Si(100)-2×1:H, with a single H on every dimer atom, reaction Si-H* + SiCl4 → Si-Cl* + SiHCl3, slab cell with a surface area of 1.18 nm² by r2SCAN+rVV10 -> Si-Cl distance at the transition state (a bond that the reaction forms) 2.36 Å, Si-H distance at the transition state (a bond that the reaction forms) 1.59 Å, Si-H distance at the transition state (a bond that the reaction breaks) 1.86 Å, Si-Cl distance at the transition state (a bond that the reaction breaks) 2.23 Å, lower bound on the transition state's imaginary frequency 123 cm-1, zero-point correction to the transition-state energy (relative to the separated reactants) 0.01 eV